CuPd₃Zr₂ in P4mm was studied in phonons alone in r2SCAN, at 300 K, where its electronic mean free path ℓ at T = 300 K from r²SCAN, with any spin–orbit coupling correction included equals 18.9 nm and its phonon-limited electrical resistivity at 300 K equals 11.26 micro-ohm cm.
δ′-Ti2N in I41/amd was studied in phonons alone in r2SCAN, at 300 K, where its electronic mean free path ℓ at T = 300 K from r²SCAN, with any spin–orbit coupling correction included equals 5.3 nm and its phonon-limited electrical resistivity at 300 K (r2SCAN, including any spin-orbit correction) equals 38.10 micro-ohm cm.
Hf₄N₅ in I4/m was studied in the Boltzmann equation for a metal (on r2SCAN's electron-phonon coupling, with PBEsol's spin-orbit correction), where its electronic mean free path ℓ at T = 300 K from r²SCAN, with any spin–orbit coupling correction included equals 4.5 nm, its phonon-limited electrical resistivity at 300 K equals 59.64 micro-ohm cm, its ρ(300 K) for 8 nm × 8 nm wire (r2SCAN, SOC-corrected where applicable) equals 68.9 micro-ohm cm, its electron Drude lifetime τ_D at T = 300 K from r2SCAN, with spin–orbit correction if any equals 6.0 fs, its r2SCAN electrical resistivity anisotropy ratio (max/min, including any SOC correction) equals 1.42 and its minimum over directions of the phonon-limited resistivity ρ at 300 K (r2SCAN, with SOC correction if any) equals 47.78 micro-ohm cm.
Within phonons alone in r2SCAN, at 300 K, Zr2TiC3 in P-3m1 is found to have an electronic mean free path ℓ at T = 300 K from r²SCAN, with any spin–orbit coupling correction included of 18.4 nm and a phonon-limited electrical resistivity at 300 K of 17.46 micro-ohm cm.
Within the Boltzmann equation for a metal (on r2SCAN's electron-phonon coupling, with PBEsol's spin-orbit correction), Ta₂C in P3̄1m is found to have an electronic mean free path ℓ at T = 300 K from r²SCAN, with any spin–orbit coupling correction included of 7.2 nm, a phonon-limited electrical resistivity at 300 K (r2SCAN, including any spin-orbit correction) of 40.29 micro-ohm cm, a ρ(300 K) for 8 nm × 8 nm wire (r2SCAN, SOC-corrected where applicable) of 53.3 micro-ohm cm, an electron Drude lifetime τ_D at T = 300 K from r2SCAN, with spin–orbit correction if any of 16.7 fs, an electrical resistivity anisotropy ratio (max/min) of 1.46 and a ρ_ph(300 K) along the most conductive axis of 31.84 micro-ohm cm.
Within phonons alone in r2SCAN, at 300 K, CuSrBaSi in R3m is found to have an electronic mean free path ℓ at T = 300 K from r²SCAN, with any spin–orbit coupling correction included of 6.5 nm and a phonon-limited electrical resistivity at 300 K (r2SCAN, including any spin-orbit correction) of 43.69 micro-ohm cm.
Ni₂La₂Si in Immm was studied in phonons alone in r2SCAN, at 300 K, where its electronic mean free path ℓ at T = 300 K from r²SCAN, with any spin–orbit coupling correction included equals 1.9 nm and its phonon-limited electrical resistivity at 300 K equals 112.16 micro-ohm cm.
Within phonons alone in r2SCAN, at 300 K, Sc3Se2S2 in C2/m is found to have an electronic mean free path ℓ at T = 300 K from r²SCAN, with any spin–orbit coupling correction included of 8.8 nm and a phonon-limited electrical resistivity at 300 K (r2SCAN, including any spin-orbit correction) of 32.81 micro-ohm cm.
Within the Boltzmann equation for a metal (on r2SCAN's electron-phonon coupling, with PBEsol's spin-orbit correction), Y3HfN4 in Cmmm is found to have an electronic mean free path ℓ at T = 300 K from r²SCAN, with any spin–orbit coupling correction included of 12.8 nm, a phonon-limited electrical resistivity at 300 K of 15.52 micro-ohm cm, a ρ(300 K) for 8 nm × 8 nm wire (r2SCAN, SOC-corrected where applicable) of 33.3 micro-ohm cm, an electron Drude lifetime τ_D at T = 300 K from r2SCAN, with spin–orbit correction if any of 13.1 fs, a r2SCAN electrical resistivity anisotropy ratio (max/min, including any SOC correction) of 1.03 and a minimum over directions of the phonon-limited resistivity ρ at 300 K (r2SCAN, with SOC correction if any) of 15.35 micro-ohm cm.
Al₄Ru₂Th₃ in P6̄ was studied in the Boltzmann equation for a metal (on r2SCAN's electron-phonon coupling, with PBEsol's spin-orbit correction), where its electronic mean free path ℓ at T = 300 K from r²SCAN, with any spin–orbit coupling correction included equals 2.7 nm, its phonon-limited electrical resistivity at 300 K equals 109.44 micro-ohm cm, its ρ(300 K) for 8 nm × 8 nm wire (r2SCAN, SOC-corrected where applicable) equals 111.2 micro-ohm cm, its electron Drude lifetime τ_D at T = 300 K from r2SCAN, with spin–orbit correction if any equals 8.7 fs, its r2SCAN electrical resistivity anisotropy ratio (max/min, including any SOC correction) equals 2.30 and its minimum over directions of the phonon-limited resistivity ρ at 300 K (r2SCAN, with SOC correction if any) equals 88.84 micro-ohm cm.
MoN in P6₃/mmc was studied in phonons alone in r2SCAN, at 300 K, where its electronic mean free path ℓ at T = 300 K from r²SCAN, with any spin–orbit coupling correction included equals 4.5 nm and its phonon-limited electrical resistivity at 300 K (r2SCAN, including any spin-orbit correction) equals 18.77 micro-ohm cm.
Within phonons alone in r2SCAN, at 300 K, hexagonal AlPdTb is found to have an electronic mean free path ℓ at T = 300 K from r²SCAN, with any spin–orbit coupling correction included of 4.3 nm and a phonon-limited electrical resistivity at 300 K (r2SCAN, including any spin-orbit correction) of 38.59 micro-ohm cm.